{"compound": "glassy Zr0.53Ta0.32Nb0.15Ox", "method": "r²SCAN+rVV10", "remark": "a learned potential made the glass", "density (d) [g/cm3]": 6.191, "elastic modulus [GPa]": 112, "mean number of nearest neighbours around a cation": 6.18, "mean bond length [Å]": 2.065, "energy of formation [eV/atom]": -3.33}
{"compound": "glassy Si-B-O-N (cation ratio Si:B = 59:41, N/(N+O) = 0.11)", "method": "DFT (r2SCAN)", "remark": "a learned potential made the glass", "static relative permittivity": 3.92}
{"compound": "glassy Ge–Te–Se (36 at.% Ge, 42 at.% Te and 22 at.% Se)", "method": "r²SCAN+rVV10", "remark": "a learned potential made the glass", "density (d) [g/cm3]": 5.083, "elastic modulus [GPa]": 21.7, "mean coordination number": 2.71, "mean bond length [Å]": 2.563, "energy of formation [eV/atom]": -0.0365}
{"compound": "glassy zinc tin indium oxide (Zn0.74Sn0.14In0.12O1.2)", "method": "r²SCAN+rVV10", "remark": "a learned potential made the glass", "density (d) [g/cm3]": 6.022, "elastic modulus [GPa]": 110, "mean number of nearest neighbours around a cation": 4.62, "mean bond length [Å]": 2.029, "energy of formation [eV/atom]": -1.63}
{"compound": "glassy Zn0.65Al0.35Ox", "method": "r²SCAN with HSE06's shift", "remark": "a learned potential made the glass", "RI at 633 nm": 1.826}
{"compound": "glassy Si-Zr-O-N (cation ratio Si:Zr = 93:7, N/(N+O) = 0.87)", "method": "DFT (r2SCAN)", "remark": "a learned potential made the glass", "static relative permittivity": 8.71}
{"compound": "glassy Hf-Al-O-N (cation ratio Hf:Al = 84:16, N/(N+O) = 0.35)", "method": "r²SCAN+rVV10", "remark": "a learned potential made the glass", "density (d) [g/cm3]": 9.199, "elastic modulus [GPa]": 171, "mean number of nearest neighbours around a cation": 5.83, "mean bond length [Å]": 2.097, "energy of formation [eV/atom]": -2.90}
{"compound": "glassy Zn0.6Sn0.23Si0.12Hf0.05Ox", "method": "r²SCAN with HSE06's shift", "remark": "a learned potential made the glass", "RI at 633 nm": 1.935}
{"compound": "glassy Al-Sr-B-O-N (cation ratio Al:Sr:B = 60:26:14, N/(N+O) = 0.05)", "method": "DFT (r2SCAN)", "remark": "a learned potential made the glass", "static relative permittivity": 9.44}
{"compound": "glassy Ta0.69Si0.21Pb0.1Ox", "method": "r²SCAN+rVV10", "remark": "a learned potential made the glass", "density (d) [g/cm3]": 6.547, "elastic modulus [GPa]": 76.0, "mean number of nearest neighbours around a cation": 5.25, "mean bond length [Å]": 1.966, "energy of formation [eV/atom]": -2.91}
{"compound": "amorphous Co67Fe20B13", "method": "DFT (r2SCAN)", "remark": "a learned potential made the glass", "density (d) [g/cm3]": 8.299, "mean coordination number": 12.3, "mean bond length [Å]": 2.456, "energy of formation [eV/atom]": 0.0441}
{"compound": "amorphous Si88B12 oxide", "method": "r²SCAN+rVV10", "remark": "a learned potential made the glass", "density (d) [g/cm3]": 2.106, "elastic modulus [GPa]": 58.6, "mean number of nearest neighbours around a cation": 3.88, "mean bond length [Å]": 1.598, "energy of formation [eV/atom]": -2.91}
{"compound": "glassy Ge–As–Se (15 at.% Ge, 50 at.% As and 35 at.% Se)", "method": "r²SCAN with HSE06's shift", "remark": "a learned potential made the glass; this method failed a lab check: Tauc gap, between like materials", "computed optical band gap E_g from the Tauc plot [eV]": 1.24}
{"compound": "amorphous Si85O10H5 at 2.295 g/cm³", "method": "r²SCAN+rVV10", "remark": "a learned potential made the glass", "elastic modulus [GPa]": 106, "mean bond length [Å]": 2.271, "energy of formation [eV/atom]": -0.166, "mean normal stress (positive in compression) [GPa]": 0.99}
{"compound": "glassy In–As–Se–S (17 at.% In, 22 at.% As, 24 at.% Se and 37 at.% S)", "method": "DFT (r2SCAN)", "remark": "a learned potential made the glass", "static relative permittivity": 14.3}
{"compound": "glassy Sb–Te–Se (10 at.% Sb, 22 at.% Te and 68 at.% Se)", "method": "r²SCAN+rVV10", "remark": "a learned potential made the glass", "density (d) [g/cm3]": 4.869, "elastic modulus [GPa]": 15.5, "energy of formation [eV/atom]": 0.0393}
{"compound": "amorphous Hf40La36Zr24 oxynitride with 50% N", "method": "r²SCAN+rVV10", "remark": "a learned potential made the glass", "density (d) [g/cm3]": 7.426, "elastic modulus [GPa]": 118, "mean number of nearest neighbours around a cation": 5.88, "mean bond length [Å]": 2.293, "energy of formation [eV/atom]": -2.65}
{"compound": "amorphous Sb32Ge25S30Te13", "method": "DFT (r2SCAN)", "remark": "a learned potential made the glass", "static relative permittivity": 26.8}
{"compound": "glassy As–Se (14 at.% As and 86 at.% Se)", "method": "r²SCAN with HSE06's shift", "remark": "a learned potential made the glass", "RI at 1550 nm": 2.676}
{"compound": "glassy InSiZnOx (In:Si:Zn = 88:6:6)", "method": "DFT (r2SCAN)", "remark": "a learned potential made the glass", "static relative permittivity": 15.8}
{"compound": "glassy Ti0.38Zr0.33La0.29Ox", "method": "r²SCAN with HSE06's shift", "remark": "a learned potential made the glass", "computed optical band gap E_g from the Tauc plot [eV]": 4.49, "RI at 633 nm": 2.187}
{"compound": "glassy Ge–As–Sb–Se (17 at.% Ge, 39 at.% As, 11 at.% Sb and 33 at.% Se)", "method": "r²SCAN with HSE06's shift", "remark": "a learned potential made the glass; this method failed a lab check: Tauc gap, between like materials", "computed optical band gap E_g from the Tauc plot [eV]": 0.974}
{"compound": "glassy Zn0.41Sn0.26Al0.25Ga0.08Ox", "method": "r²SCAN with HSE06's shift", "remark": "a learned potential made the glass", "RI at 633 nm": 1.934}
{"compound": "amorphous Hf58W23Al19 oxide", "method": "DFT (r2SCAN)", "remark": "a learned potential made the glass", "static relative permittivity": 15.0}
{"compound": "glassy Ge–Si–As–Se (17 at.% Ge, 15 at.% Si, 8 at.% As and 60 at.% Se)", "method": "r²SCAN with HSE06's shift", "remark": "a learned potential made the glass; this method failed a lab check: Tauc gap, between like materials", "computed optical band gap E_g from the Tauc plot [eV]": 1.78}
{"compound": "amorphous Ge38In9Se53", "method": "DFT (r2SCAN)", "remark": "a learned potential made the glass", "static relative permittivity": 20.7}
{"compound": "glassy SnZnGeOx (Sn:Zn:Ge = 76:13:11)", "method": "r²SCAN+rVV10", "remark": "a learned potential made the glass", "density (d) [g/cm3]": 6.309, "elastic modulus [GPa]": 124, "mean number of nearest neighbours around a cation": 5.61, "mean bond length [Å]": 2.040, "energy of formation [eV/atom]": -1.72}
{"compound": "glassy Si0.75N0.25:H (40 at.% H, 2.065 g/cm3)", "method": "r²SCAN+rVV10", "remark": "a learned potential made the glass", "elastic modulus [GPa]": 75.9, "mean bond length [Å]": 2.049, "energy of formation [eV/atom]": -0.179, "mean normal stress (positive in compression) [GPa]": 2.9}
{"compound": "glassy Ga–Sb–Te (14 at.% Ga, 25 at.% Sb and 61 at.% Te)", "method": "r²SCAN with HSE06's shift", "remark": "a learned potential made the glass", "RI at 1550 nm": 4.224}
{"compound": "glassy Si0.58Al0.37Zr0.05Ox", "method": "DFT (r2SCAN)", "remark": "a learned potential made the glass", "static relative permittivity": 5.75}
{"compound": "amorphous Al55Si36La9 oxynitride with 38% N", "method": "a learned potential", "mass per unit volume [g/cm3]": 3.345, "atom density [atoms/nm³]": 82.38, "mean cation co-ordination number": 4.446}
{"compound": "glassy B0.54Zr0.22K0.15Al0.09Ox", "method": "r²SCAN with HSE06's shift", "remark": "a learned potential made the glass", "computed optical band gap E_g from the Tauc plot [eV]": 5.78, "RI at 633 nm": 1.653}